DFT results

LDA (VWN) run on Ag₅Ge (C2/m) finished: density of states within about 0.2 eV of the Fermi level = 0.309 states/eV per atom